DFT results

With HISS, we obtain for a Ga vacancy near the interface of HfO2 on GaN(0001) (3.5 Å into the GaN from interface 1, the Ga face, (0001), of GaN against HfO2, at a site bonded to 4 N) (remark: one site in one model; a broken-symmetry spin state; the same calculation in HSE06 missed its lab check) an effective correlation energy U (charge -1) of 0.51 eV.
Calculations on an O vacancy near the interface of SiO2 on Si0.75Ge0.25(110) at the in-plane lattice constant of Si (2.6 Å deep in the a-SiO2 layer measured from interface 2, bonded to 2 Si) with r²SCAN (remark: one site in one model; the carrier is trapped on other atoms nearby; its rebonding leaves an atom further out short of a bond; the same calculation in HSE06 missed its lab check) yield an effective correlation energy U (charge +1) of -1.22 eV.
Calculations on the C_Si defect near the polar-face SiO2/4H-SiC interface (0.9 Å into the amorphous SiO2 from interface 2, the C face, (000-1), of 4H-SiC against SiO2, at a site bonded to 1 C + 3 O) with HISS (remark: one site in one model; the same calculation in HSE06 missed its lab check) yield an effective correlation energy U (charge -1) of -1.25 eV.
With r²SCAN, we obtain for a near-interfacial C_i defect in the Al2O3-on-4H-SiC(0001) structure (5.4 Å from interface 2 into the 4H-SiC, C-face (000-1) 4H-SiC in contact with Al2O3, 1×C + 2×Si bonds for Q = +2, 4×Si bonds for Q = -2) (remark: one site in one model; the defect moves or rebonds away from this site; its depth differs with its charge; the same calculation in HSE06 missed its lab check) an effective correlation energy U (charge -1) of 0.06 eV.
With TASK, we obtain for O at an interstitial site near the interface between the WS2 monolayer and its amorphous HfO2 overlayer (0.3 Å into the monolayer WS2 from interface 1, bonded to 3 Hf at charge +1, bonded to 3 Hf at charge -2) (remark: one site in one model; includes a wider rearrangement of the stack; the defect moves or rebonds away from this site; not converged with the cell's size; its depth differs with its charge; the same calculation in HSE06 missed its lab check) an effective correlation energy U (charge 0) of 3.84 eV and an effective correlation energy U (charge -1) of -2.36 eV.
With HISS, we obtain for V_Ga near the HfO2/GaAs(110) interface (GaAs side of interface 2, 3.3 Å in, lower GaAs (110) face against HfO2, 4 As first neighbours) (remark: one site in one model; the defect moves or rebonds away from this site; a broken-symmetry spin state; the same calculation in HSE06 missed its lab check) an effective correlation energy U (charge 0) of -0.87 eV.
With HSE06, we obtain for an O vacancy near the amorphous SiO2/β-Ga2O3(-201) interface (3.8 Å into β-Ga2O3 from interface 2, site bonded to 3 Ga) (remark: one site in one model; this method missed its lab check) an effective correlation energy U (charge +1) of -0.75 eV.
Calculations on an O vacancy near the interfaces of HfO2 over SiO2 on Si(110) (1.2 Å past interface 1, in the a-SiO2 film covering the top (110) face of Si, site's bonded neighbours: 2 Si) with HISS (remark: one site in one model; the defect moves or rebonds away from this site; not converged with the cell's size; the same calculation in HSE06 missed its lab check) yield an effective correlation energy U (charge +1) of -1.09 eV and an effective correlation energy U (charge 0) of 2.73 eV.
With TASK, we obtain for H interstitial near the Ge(001) interface with GeO2 (depth of 0.3 Å in amorphous GeO2 from interface 2, 1 O neighbor(s) in charge state +1, 1 O neighbor(s) in charge state -1) (remark: one site in one model; includes a wider rearrangement of the stack; the H stays a proton, with its electrons on the stack's own atoms; the same calculation in HSE06 missed its lab check) an effective correlation energy U (charge 0) of -0.20 eV.
Calculations on O interstitial in low-density amorphous InGaZnO4 (4.75 g/cm³) (at a site where it rests at charge 0 as a peroxide ion, with O bonded to Ga at 1.90 Å, In at 2.28 Å, and O bonded to Zn at 2.15 Å, In at 2.25 Å, In at 2.26 Å) with r²SCAN (remark: a learned potential made the glass; not checked against measurements, and a related check on crystals missed; a single hole may be bound too weakly; one site in one model; includes a lasting rearrangement of the glass; a lower form of another sort isn't counted) yield an effective correlation energy U of -0.43 eV.
With r2SCAN+rVV10, we obtain for W replacing Hf near the interface of amorphous HfO2 on a single WSe2 layer (1.8 Å deep in the a-HfO2 layer measured from interface 1, bonded to 5 O) (remark: one site in one model; includes a wider rearrangement of the stack; not converged with the cell's size; the same calculation in HSE06 missed its lab check) an effective correlation energy U (charge 0) of 0.04 eV and an effective correlation energy U (charge -1) of 0.21 eV.
Calculations on Ni on Si's site near the interface of pseudomorphic Si0.75Ge0.25 on Si(001) (2.1 Å into the Si0.75Ge0.25 from interface 1, at a site bonded to 4 Si) with HSE06 (remark: one site in one model) yield an effective correlation energy U (charge 0) of 0.59 eV and an effective correlation energy U (charge -1) of 0.38 eV.
With r²SCAN, we obtain for O_i point defect near the interface of a-HfO2 on a-InGa3Zn2O8 (a-HfO2, 0.1 Å from interface 2, neighbours 1 Hf + 2 O at q = +2, 2 Hf + 1 In at q = -2) (remark: one site in one model; the same calculation in HSE06 missed its lab check) an effective correlation energy U (charge 0) of 1.33 eV.
Calculations on Zn_Si defect near the interface between amorphous SiO2 and the amorphous InGaZnO4 beneath it (1.1 Å deep in the a-SiO2 layer measured from interface 1, bonded to 4 O) with TASK (remark: one site in one model; includes a wider rearrangement of the stack; involves a charge at which the stack's own anions bond to each other; not converged with the cell's size; the same calculation in HSE06 missed its lab check) yield an effective correlation energy U (charge +1) of 1.23 eV, an effective correlation energy U (charge 0) of -0.42 eV and an effective correlation energy U (charge -1) of 0.42 eV.
Calculations on a P vacancy near the interface between Al2O3 and In-terminated InP(001) (d = 2.0 Å from interface 1 on the InP side, upper InP (001) face with cation termination contacting Al2O3, 4×In coordination) with HISS (remark: one site in one model; includes a wider rearrangement of the stack; a charge may be bound only by the small cell; the same calculation in HSE06 missed its lab check) yield an effective correlation energy U (charge +1) of 1.87 eV.
With HSE06, we obtain for P on In's site near the interface of pseudomorphic In0.5Ga0.5As on InP(001) (1.0 Å into the InP from interface 1, at a site bonded to 2 As + 2 P) (remark: one site in one model; this method missed its lab check) an effective correlation energy U (charge +1) of 0.16 eV and an effective correlation energy U (charge 0) of 0.62 eV.